## dibarium silicide (Pnma), (001) surface plane, 5.0 Å thick layer
HSE06 hybrid DFT results
remark: doubtful: the gap is so narrow that the bands may be crossed or inverted
theoretical electronic band gap: 0.1 eV

## Hf$_3$SnSe$_8$ (P2/m), 2D sheet, 1 layer thick
SCAN+rVV10 results
theoretical electronic band gap: 0.2 eV

## Hf$_2$TiS$_4$Se$_2$ (C2/m), 2D sheet, 2L
HSE12s results
theoretical electronic band gap: 1.1 eV

## Fr$_2$Na$_3$Br$_5$ (C2/m), (100) surface plane, 13.2 Å thick layer
HSE06 hybrid DFT results
theoretical electronic band gap: 4.7 eV

## Ti$_2$PtSi$_2$ (P4/mbm), (100) surface plane, 9.3 Å thick layer
HSE06 hybrid DFT results
theoretical electronic band gap: 0.0 eV

## NiPt, (001)-oriented film, around 8 angstroms thick, outermost nickel swapped out for iron
HSE06 hybrid DFT results
theoretical electronic band gap: 0.0 eV

## ZrMn$_2$B$_2$ (I4/mmm)
HSE06 hybrid DFT results
theoretical electronic band gap: 0.0 eV

## TiCoGe (Pnma), (100) surface plane, 9.2 Å thick layer
HSE06 hybrid DFT results
theoretical electronic band gap: 0.0 eV

## TaIr$_2$RuSi$_2$ (I4mm)
DFT (PBEsol) results
theoretical electronic band gap: 0.0 eV

## MgIr8 (I4/mmm), (110) surface, 11.5 Å film
r2SCAN meta-GGA results
theoretical electronic band gap: 0.0 eV

## MgHg4S4Te (I-4m2)
PBE0 results
theoretical electronic band gap: 0.9 eV

## PbSn$_2$Se$_2$Te (P3m1), (11$\bar{2}$0) surface plane, 8.6 Å thick layer
HSE06 hybrid DFT results
theoretical electronic band gap: 1.4 eV

## Fe$_2$Pt, (001)-oriented film, around 11 angstroms thick, outermost iron swapped out for copper
HSE06 hybrid DFT results
theoretical electronic band gap: 0.0 eV

## Al$_2$S$_2$Se (C2/m)
r2SCAN+D4 results
theoretical electronic band gap: 2.5 eV

## CdInAsS (R3m), (11$\bar{2}$0) surface plane, 6.3 Å thick layer
HISS results
theoretical electronic band gap: 2.2 eV

## bismuth tantalate (Cm)
HISS results
theoretical electronic band gap: 4.8 eV
experiment: BiTaO4 (phase not stated): band gap 2.6 eV

## Ta$_5$Te$_2$ (I4/mmm), 2D sheet, 2L
HSE12s results
theoretical electronic band gap: 0.0 eV

## SnPtSe4 (C2/m), sheet, 3 layers
HSE06 hybrid DFT results
theoretical electronic band gap: 1.2 eV

## SnGe$_2$Te$_3$ (P3m1)
HSE06 hybrid DFT results
theoretical electronic band gap: 0.6 eV

## CaRhZn (Pnma)
r2SCAN+SOC results
theoretical electronic band gap: 0.0 eV

## Nb3W4 (R-3m), (10-11) surface, 7.7 Å film
mBEEF results
theoretical electronic band gap: 0.0 eV

## Ca$_3$Mg$_3$In$_2$Ga (P$\bar{6}$2m)
DFT (PBEsol) results
theoretical electronic band gap: 0.0 eV

## La$_3$Si$_2$C$_2$ (I4/mmm)
HSE06 hybrid DFT results
theoretical electronic band gap: 0.0 eV

## Mg$_5$PdCu$_4$ (P4/mmm), (110) surface plane, 6.6 Å thick layer
DFT (PBEsol) results
theoretical electronic band gap: 0.0 eV